Computed values

- rhombohedral Au4MgSc3 (space group R-3m, rhombohedral): r²SCAN cell volume per atom 18.9 A^3/atom
- orthorhombic GaNiY2Ge5 (space group Amm2, orthorhombic): r²SCAN cell volume per atom 19.2 A^3/atom
- tetragonal Ba4KSb3O (space group I4/mcm, tetragonal): r2SCAN+rVV10 cell volume per atom 35.9 A^3/atom
- Ta5Ge3 (space group I4/mcm): r2SCAN+rVV10 cell volume per atom 16.4 A^3/atom
- ThNb2O7 (space group C2/m): r²SCAN cell volume per atom 12.5 A^3/atom
- monoclinic Y3NTe3 (space group P21/c, monoclinic): HSE cell volume per atom 28.3 A^3/atom
- monoclinic AlGa2InO6 (space group C2/c, monoclinic): r²SCAN cell volume per atom 11.0 A^3/atom
- monoclinic Bi31Ca16SbO64 (space group Cm, monoclinic): r2SCAN+rVV10 cell volume per atom 16.9 A^3/atom
- rhombohedral Zr8PoO8Se7 (space group R3, rhombohedral): r2SCANh cell volume per atom 16.9 A^3/atom
- tetragonal Sn2Rh2Ca (space group P4/nmm, tetragonal): r²SCAN cell volume per atom 21.3 A^3/atom
- Sr2GdTaO6 (space group P21/c): r²SCAN cell volume per atom 14.3 A^3/atom
- orthorhombic W3Sr5O14 (space group Aea2, orthorhombic): r²SCAN cell volume per atom 14.3 A^3/atom